Computed values

[r2SCAN] ordered Hg0.5Cd0.5O (space group C2/m): density = 8.89 g/cm³, energy above competing phases = -23 meV/atom, cohesive energy = 2.66 eV/atom
[r2SCAN] ordered Cs0.75Rb0.25Pb (space group Cmcm): density = 5.30 g/cm³, energy above competing phases = 47 meV/atom, cohesive energy = 2.11 eV/atom
[r2SCAN] Ru7Lu4Ge6 (space group Im-3m): density = 10.95 g/cm³, energy above competing phases = 3 meV/atom, cohesive energy = 5.63 eV/atom, states at Fermi level = 0.67 per eV per atom
[r2SCAN] Sr2AsI (space group R-3m): density = 4.33 g/cm³, cohesive energy = 3.63 eV/atom
[r2SCAN+U] trirutile WV2O6: density = 6.61 g/cm³, energy above competing phases = -35 meV/atom; vs experimental value: density = 6560 kg/m³
[r2SCAN] MgRbCsGe4 (space group F-43m): density = 3.99 g/cm³, energy above competing phases = 53 meV/atom, cohesive energy = 2.87 eV/atom
[r2SCAN+U] Cu2Mn3O8 (space group R3m): density = 5.06 g/cm³, energy above competing phases = 50 meV/atom; vs experimental value: Cu2Mn3O8 (monoclinic, C2/m): density = 5.23 g/cm³ (single crystal, directly measured density, not X-ray)
[r2SCAN+rVV10] MoMgRa2O6 (space group Fm-3m): density = 8.07 g/cm³, energy above competing phases = -45 meV/atom, cohesive energy = 5.69 eV/atom